Simulation summary

At the LAK level, B2Al2NP3 in P3m1 shows a theoretical smallest valence-to-conduction band gap at the same k-point of 0.437 eV.